- Sr2NiRh2 (space group P-3m1): DFT (r2SCAN) volumetric mass density 5.15 g/cm3, formation energy with respect to competing phases 82 meV per atom, energy of cohesion 3.95 eV/atom, density of states at the Fermi energy 0.90 per eV per atom
- FeVS4 (space group I-4): DFT (r2SCAN) volumetric mass density 2.77 g/cm3, formation energy with respect to competing phases 208 meV per atom, energy of cohesion 4.08 eV/atom
- HfNiAs2 (space group R-3m): r2SCAN+rVV10 volumetric mass density 9.64 g/cm3, formation energy with respect to competing phases 31 meV per atom, energy of cohesion 5.17 eV/atom, density of states at the Fermi energy 0.46 per eV per atom
- BaBiSnF7 (space group P2_1/c): DFT (r2SCAN) volumetric mass density 5.99 g/cm3, formation energy with respect to competing phases 13 meV per atom, energy of cohesion 4.41 eV/atom
- Ca3ScAlSb4 (space group Pbam): DFT (r2SCAN) volumetric mass density 4.26 g/cm3, formation energy with respect to competing phases 110 meV per atom, energy of cohesion 3.61 eV/atom
- Sc4Sn3O12 (space group P-1): r2SCAN+rVV10 volumetric mass density 5.52 g/cm3, energy of cohesion 6.19 eV/atom
- Ta2MoN5 (space group P2_1/c), spin-unpolarized: DFT (r2SCAN) volumetric mass density 8.68 g/cm3, energy of cohesion 6.61 eV/atom, density of states at the Fermi energy 0.039 per eV per atom
- Ti4CO2 (space group R3m): r2SCAN+rVV10 volumetric mass density 5.08 g/cm3, formation energy with respect to competing phases 124 meV per atom, energy of cohesion 6.63 eV/atom, density of states at the Fermi energy 0.42 per eV per atom
- SnNb2O7 (space group Cc): r2SCAN+rVV10 volumetric mass density 5.77 g/cm3, formation energy with respect to competing phases 107 meV per atom, energy of cohesion 6.23 eV/atom
- YCu2Si (space group P3m1): DFT (r2SCAN) volumetric mass density 6.02 g/cm3, formation energy with respect to competing phases 23 meV per atom, energy of cohesion 4.67 eV/atom, density of states at the Fermi energy 0.38 per eV per atom
- Cr2MoO6 (space group Pbcn): DFT (r2SCAN) volumetric mass density 5.33 g/cm3, formation energy with respect to competing phases 53 meV per atom, energy of cohesion 5.53 eV/atom
- Rh2SbTe6 (space group R-3): r2SCAN+rVV10 volumetric mass density 7.67 g/cm3, formation energy with respect to competing phases 31 meV per atom, energy of cohesion 3.61 eV/atom, density of states at the Fermi energy 0.30 per eV per atom